Computed values

Formula, Space group, System, Theory, Remark, Result
Ba3Pd7In2, -, "(100) film, about 14 Å thick (on the ordered crystal's own axes)", hybrid DFT (HSE06), doubtful: a label or description may not fit the structure that was computed, workfunction 3.28 eV
Mn3C, Pnma, -, MACE-MPA-0 (machine-learned potential), -, V/N 9.2 Å3/atom
NiTeO, P4/nmm, "N substituting for O, 25% N doping", DFT (r2SCAN), -, "unit-cell parameter a 3.709 Å; lattice constant c 7.761 Å; ⟨d_NN⟩ (dopant site, 4-fold coordination) 1.854 Å; change in cell volume per atom -0.539 %"
Co2AuS4, I41/amd, "Mg substituting for Co, 1 in 8", DFT-PBEsol, -, mean density of states in a window of roughly ±0.4 eV centred on E_F 0.541 states/eV per atom
wurtzite AlN, P63mc, "Ge substituting for N, site fraction 1/24", DFT (r2SCAN), -, total spin magnetic moment of the cell 1 μ_B; maximum atom-resolved spin moment 0.177 μ_B
NiBiO4, I41md, "(110) surface, 9.5 Å film", hybrid DFT (HSE06), -, electron affinity 6.48 eV
PtSbSe(001) slab, P213, 6.3 Å slab, MACE-MPA-0 (machine-learned potential), -, surface energy per unit area 0.42 J/m^2
CsCo2P2, I4/mmm, -, OFR2, -, mean density of states in a window of roughly ±0.2 eV centred on E_F 0.511 states/eV per atom
Fr2ScAgCl6(110) slab, Fm-3m, 7.3 Å slab, hybrid DFT (HSE06), -, surface energy per unit area 0.16 J/m^2
Ge4SeTe3, Cm, -, GW (G0W0@PBEsol), -, theoretical width of the largest electronic gap close to E_F 0.445 eV; theoretical HOMO-LUMO gap 0.445 eV
YbRu2Si2(100) slab, I4/mmm, 8.3 Å slab, BEEF-vdW, doubtful: it includes the strain energy of another functional's geometry, surface energy per unit area 2.01 J/m^2
Sc4AsSb2Bi, P2/m, "neutral As on the Bi site, simulation box of 32 atoms", WC, -, mean density of states in a window of roughly ±0.4 eV centred on E_F 0.219 states/eV per atom
YSc2AlO6, R3, "Sn substituting for Al, site fraction 1/4", r2SCAN0, -, theoretical width of the largest electronic gap close to E_F 3.751 eV; theoretical HOMO-LUMO gap 2.423 eV; total spin magnetic moment of the cell 1 μ_B; maximum atom-resolved spin moment 0.231 μ_B
CaY2Cu6, P6/mmm, "neutral Cu self-interstitial, simulation box of 27 atoms", DFT (LDA), -, mean density of states in a window of roughly ±0.4 eV centred on E_F 0.583 states/eV per atom
InCl3, C2/m, -, r2SCAN+D3(BJ), -, G_H 9.24 GPa; Hill-averaged Young's modulus 23.50 GPa; ν_H 0.271
Al2CO(110) slab, I-42d, 7.8 Å slab, GAM, -, ionization potential 4.86 eV
MgCd3SeTe3, Amm2, "S substituting for Se, site fraction 1/4", r2SCAN+D3(BJ), -, substitutional energy -0.09 eV
GaAl6P2As5, R3m, "Zn substituting for Al (site 6 of 6), 1 in 18", DFT (r2SCAN), -, "unit-cell parameter a 3.974 Å; lattice constant c 68.01 Å; ⟨d_NN⟩ (dopant site, 4-fold coordination) 2.418 Å; change in cell volume per atom -0.103 %"
Zr2VSe6, -, freestanding sheet, hybrid DFT (HSE06), "doubtful: the run may have ended in a false, metastable or unconverged electronic or spin state", mean density of states in a window of roughly ±0.4 eV centred on E_F 0.150 states/eV per atom; DOS spin polarization near E_F 77.52 %; maximum atom-resolved spin moment 1.194 μ_B
Ca3YAl8, P3m1, "neutral Al on the Ca site (next to 12 Al, 1 Ca and 3 Y), 36-atom host supercell, chemical potentials taken from the elemental phases", MACE-MPA-0 (machine-learned potential), -, energy of formation 1.21 eV
Sr2MgS3(10-10) slab, P-3m1, 14.0 Å slab, DFT (LDA), -, electron affinity 2.78 eV
MgScNi, P31m, "Co substituting for Ni (9-fold site), site fraction 1/9", DFT (r2SCAN), -, "unit-cell parameter a 6.997 Å; lattice constant c 3.707 Å; ⟨d_NN⟩ (dopant site, 9-fold coordination) 2.740 Å; change in cell volume per atom -0.282 %"
Ba2BiSbO6, R-3, -, HSEsol, -, theoretical width of the largest electronic gap close to E_F 2.788 eV; theoretical HOMO-LUMO gap 2.788 eV
Ba2LaRh(100) slab, P4/nmm, 6.1 Å slab, DFT-PBEsol, -, workfunction 2.58 eV